1. (101)-oriented HfTi2Al4 surface (space group I4/mmm, No. 139), 16.6 Å thick layer: DFT (r2SCAN) average nearest-neighbor distance ⟨dNN⟩ 2.651 angstrom, film thickness (nucleus to nucleus) 14.91 angstrom, min. internuclear distance 2.590 angstrom
2. (11-20)-oriented Hf3NbC2Si2 surface (space group P3m1, No. 156), 4.8 Å thick layer: DFT (r2SCAN) density of states within about 0.2 eV of the Fermi energy 0.636 states/eV per atom
3. TiNi2Al (space group Fm-3m), (110) surface, 4.1 Å film: r2SCAN+rVV10 (remark: doubtful: it includes the strain energy of another functional's geometry) surface formation energy 2.23 J/m^2
4. Ru4Pt3 (space group I4/mmm), (110) surface, 5.7 Å film: hybrid DFT (HSE06) theoretical bandgap 0.00 eV
5. Hf4Zn2In5 (space group P2/m, No. 10): DFT (r2SCAN) Debye temperature derived from elastic moduli 289.3 K
6. In2Al (space group Fddd, No. 70): hybrid DFT (HSE06) (remark: doubtful: it includes the strain energy of another functional's geometry) formation enthalpy 0.08 eV per atom
7. Ca2CoNiO2 (space group I-42m, No. 121): MACE-MPA-0 (machine-learned potential) average volume per atom 16.0 A^3/atom
8. (010)-oriented ordered PbSe0.8Te0.2 surface (space group Immm, No. 71), 9.3 Å thick layer: DFT (LDA) valence band maximum below the vacuum level 4.76 eV
9. Cs2SeF2Cl4 (space group I4/mmm, No. 139): hybrid DFT (HSE06) theoretical largest spacing between adjacent energy levels near the Fermi level 3.391 eV, theoretical occupied-unoccupied gap 3.391 eV
10. ordered Ge0.3Si0.7 (space group I-4m2, No. 119), neutral Si vacancy (site 4 of 4), calculated in a cell of 50 atoms: hybrid DFT (HSE06) theoretical occupied-unoccupied gap 0.096 eV
11. (100)-oriented Nb8Mn surface (space group I4/mmm, No. 139), 9.7 Å thick layer: r2SCAN+rVV10 surface formation energy 2.73 J/m^2
12. Cr3Sn (space group Pm-3n, No. 223): DFT (r2SCAN) density of states within about 0.4 eV of the Fermi energy 0.898 states/eV per atom
13. X1-Lu2SiO5, substitutional W impurity at the Lu site (site 2 of 2), substitution level 1/8: DFT-PBEsol total spin moment ms of the cell 3 μ_B
14. (100)-oriented Pd3Au surface (space group I4/mmm, No. 139), 5.9 Å thick layer: DFT (LDA) electron work function 5.65 eV
15. DyTi2InGa3 (space group Fmm2, No. 42): PET-OMat-S (machine-learned potential) S-wave velocity of the polycrystalline material 2.546 km s⁻¹, Debye temperature derived from elastic moduli 316.7 K
16. Ag2MnCl5 (space group P1, No. 1), neutral Mn antisite on the Ag site (4-fold site), calculated in a cell of 32 atoms: HSE03 (remark: doubtful) theoretical largest spacing between adjacent energy levels near the Fermi level 1.261 eV